compound	theory	remark	W_sep [J m⁻²]
ZrSiS (001) [P4/nmm] on GeO2 (100) [P4_2/mnm]	r²SCAN+rVV10	this method failed a lab check: work of separation	0.27
P6/mmm LaCu2(0001) on P63/mmc Zr2N2S(0001)	r²SCAN+rVV10	this method failed a lab check: work of separation	1.58